First-principles data

GGA-PBE gives substitutional Br on the Se site (Br_Se) in a sheet of VSe2 (vanadium diselenide) (x_Br = 4.17%) a distance between the outermost atomic planes of 3.233 Å, an average distance from the dopant site to its 3 nearest neighbors of 2.661 Å and a change in the in-plane area per atom of 0.672 %.

GGA-PBEsol predicts that As substituting for Se in a sheet of SnSeTe (8.33% As) has a distance between the outermost atomic planes of 3.535 Å, an average distance from the dopant site to its 3 nearest neighbors of 2.687 Å and a change in the in-plane area per atom of -0.637 %.

GGA-PBE gives a (111) surface slab of LuH2 (lutetium dihydride) (approximately 14 Å thick, with N on the outermost H sites) a distance between the outermost atomic planes of 13.60 Å and a distance from a substituted site to the nearest host atom in the film of 2.134 Å.

GGA-PBEsol predicts that Al substituting for Ti in a sheet of ZrTiSe4 (under +0.5% of biaxial strain in its plane, 25% Al) has a distance between the outermost atomic planes of 3.247 Å, an average distance from the dopant site to its 6 nearest neighbors of 2.585 Å and a change in the in-plane area per atom of 0.000 %.

GGA-PBEsol predicts that substitutional Br on the Se site (BrSe) in a sheet of HfSe2 (hafnium diselenide) (x_Br = 4.17%) has a distance between the outermost atomic planes of 3.238 Å, an average distance from the dopant site to its 3 nearest neighbors of 2.808 Å and a change in the in-plane area per atom of -0.628 %.

GGA-PBEsol predicts that a (111) surface slab of LiCd (approximately 8 Å thick, with Zn on the outermost Cd sites) (remark: doubtful) has a distance between the outermost atomic planes of 6.753 Å and a distance from a substituted site to the nearest host atom in the film of 2.737 Å.

GGA-PBE predicts that substitutional Cd on the Tl site (CdTl) in a sheet of TlGaSSe (x_Cd = 25%) has a distance between the outermost atomic planes of 5.253 Å, an average distance from the dopant site to its 4 nearest neighbors of 2.637 Å and a change in the in-plane area per atom of -4.268 %.

r²SCAN gives a neutral missing S atom (VS) (next to 2 Nb and 1 W) in a sheet of NbW2S6 (calculated in a cell of 27 atoms) a distance between the outermost atomic planes of 3.193 Å, a mean outward NN displacement Δr around the defect of -0.022 Å and a largest displacement magnitude among host-lattice atoms of 0.086 Å.

GGA-PBEsol gives a neutral Ti vacancy (next to 6 S) in a sheet of Ti3S5Se (27-atom cell) a distance between the outermost atomic planes of 3.380 Å, a mean outward NN displacement Δr around the defect of 0.279 Å and a largest displacement magnitude among host-lattice atoms of 1.383 Å.

GGA-PBE gives a neutral N vacancy in a sheet of AlN (32-atom cell) a distance between the outermost atomic planes of 0.000 Å, a mean outward NN displacement Δr around the defect of -0.055 Å and a largest displacement magnitude among host-lattice atoms of 0.055 Å.

r2SCAN+D3(BJ) gives a sheet of SiH in P-3m1 (2 layers) a distance between the outermost atomic planes of 8.662 Å.

GGA-PBEsol gives a neutral missing Te atom (VTe) (next to 1 Bi and 2 Sb) in a sheet of Bi3SbSe2Te4 (calculated in a cell of 20 atoms) a distance between the outermost atomic planes of 7.278 Å, a mean outward NN displacement Δr around the defect of -0.071 Å and a largest displacement magnitude among host-lattice atoms of 0.216 Å.

GGA-PBEsol predicts that a neutral Te vacancy (next to 3 Ge) in a sheet of GeBiSbTe4 (28-atom cell) has a distance between the outermost atomic planes of 11.07 Å, a mean outward NN displacement Δr around the defect of 0.164 Å and a largest displacement magnitude among host-lattice atoms of 0.197 Å.

GGA-PBE gives a neutral Hf vacancy in a sheet of HfS2 (36-atom cell) a distance between the outermost atomic planes of 3.978 Å, a mean outward NN displacement Δr around the defect of -0.266 Å and a largest displacement magnitude among host-lattice atoms of 0.764 Å.

GGA-PBE predicts that a neutral missing Nb atom (VNb) in a sheet of NbWS4 (calculated in a cell of 36 atoms) has a distance between the outermost atomic planes of 3.209 Å, a mean outward NN displacement Δr around the defect of 0.057 Å and a largest displacement magnitude among host-lattice atoms of 0.094 Å.

r2SCAN+D3(BJ) predicts that a 2D sheet of H4SnN2F2 in C2/m (2-layer stack) has a distance between the outermost atomic planes of 8.993 Å and an avg. interlayer spacing of 4.843 Å.

GGA-PBE gives a neutral missing Se atom (VSe) (next to 2 Bi and 4 Sb) in a sheet of BiSb3Se2Te4 (calculated in a cell of 20 atoms) a distance between the outermost atomic planes of 7.100 Å, a mean outward NN displacement Δr around the defect of -0.105 Å and a largest displacement magnitude among host-lattice atoms of 0.255 Å.

GGA-PBE gives a neutral missing Se atom (VSe) (next to 2 Sn and 1 Zr) in a sheet of ZrSnSe4 (calculated in a cell of 36 atoms) a distance between the outermost atomic planes of 3.394 Å, a mean outward NN displacement Δr around the defect of 0.343 Å and a largest displacement magnitude among host-lattice atoms of 0.418 Å.

GGA-PBEsol predicts that a neutral missing Bi atom (VBi) (next to 2 Se and 4 Te) in a sheet of Bi4SeTe5 (calculated in a cell of 20 atoms) has a distance between the outermost atomic planes of 7.659 Å.

GGA-PBE predicts that a neutral missing Ge atom (VGe) in a sheet of GeSb2SeTe3 (calculated in a cell of 28 atoms) has a distance between the outermost atomic planes of 11.04 Å, a mean outward NN displacement Δr around the defect of 0.058 Å and a largest displacement magnitude among host-lattice atoms of 0.264 Å.

GGA-PBEsol predicts that substitutional Bi on the Cu site (BiCu) in a sheet of CuO (copper(II) oxide) (x_Bi = 5.56%) has a distance between the outermost atomic planes of 1.746 Å, an average distance from the dopant site to its 4 nearest neighbors of 2.209 Å and a change in the in-plane area per atom of 0.610 %.

GGA-PBE predicts that a neutral missing Bi atom (VBi) in a sheet of Bi2Se3 (bismuth(III) selenide) (calculated in a cell of 35 atoms) has a distance between the outermost atomic planes of 7.048 Å, a mean outward NN displacement Δr around the defect of 0.070 Å and a largest displacement magnitude among host-lattice atoms of 0.139 Å.

DFT-LDA gives a (001) surface slab of Ba2SnO4 (barium orthostannate) (approximately 13 Å thick, with Sr on the outermost Ba sites) (remark: doubtful) a distance between the outermost atomic planes of 10.58 Å.

GGA-PBEsol gives Si substituting for Sb (site 3 of 4) in a sheet of SnGeSb4Se8 (12.5% Si) a distance between the outermost atomic planes of 10.49 Å, an average distance from the dopant site to its 6 nearest neighbors of 2.704 Å and a change in the in-plane area per atom of -2.427 %.

GGA-PBE gives a neutral Te-on-Se antisite defect (TeSe) in a sheet of MoSeTe (calculated in a cell of 36 atoms) a distance between the outermost atomic planes of 3.764 Å, a mean outward NN displacement Δr around the defect of 0.025 Å and a largest displacement magnitude among host-lattice atoms of 0.093 Å.

GGA-PBE gives Nb substituting for Ta in a sheet of TaMoSe4 (16.7% Nb) a distance between the outermost atomic planes of 3.361 Å, an average distance from the dopant site to its 6 nearest neighbors of 2.597 Å and a change in the in-plane area per atom of 0.014 %.

GGA-PBEsol gives a (010) surface slab of SrCaH4 (thickness ≈ 14 Å, indices referred to the ordered cell, Br substituted for the outermost H) a distance between the outermost atomic planes of 14.46 Å and a distance from a substituted site to the nearest host atom in the film of 2.937 Å.

GGA-PBE predicts that a neutral Te-on-Bi antisite defect (TeBi) in a sheet of BiSbTe3 (calculated in a cell of 35 atoms) has a distance between the outermost atomic planes of 7.509 Å, a mean outward NN displacement Δr around the defect of -0.077 Å and a largest displacement magnitude among host-lattice atoms of 0.128 Å.

GGA-PBEsol gives a neutral As-on-P antisite defect (AsP) (site 3 of 3) in a sheet of AsP (calculated in a cell of 36 atoms) a distance between the outermost atomic planes of 2.480 Å, a mean outward NN displacement Δr around the defect of 0.056 Å and a largest displacement magnitude among host-lattice atoms of 0.117 Å.

GGA-PBE predicts that a neutral missing S atom (VS) (next to 2 Mo and 1 W) in a sheet of WMoS4 (calculated in a cell of 36 atoms) has a distance between the outermost atomic planes of 3.224 Å, a mean outward NN displacement Δr around the defect of -0.010 Å and a largest displacement magnitude among host-lattice atoms of 0.087 Å.

GGA-PBEsol predicts that a neutral missing Se atom (VSe) in a sheet of MnP2GeSe6 (calculated in a cell of 30 atoms) has a distance between the outermost atomic planes of 3.554 Å and a largest displacement magnitude among host-lattice atoms of 0.411 Å.

GGA-PBEsol gives a (100) film of Mg3H2Cl4 (about 7 Å thick (on the ordered crystal's own axes), with Br for the outermost Cl) a distance between the outermost atomic planes of 7.981 Å and a distance from a substituted site to the nearest host atom in the film of 2.471 Å.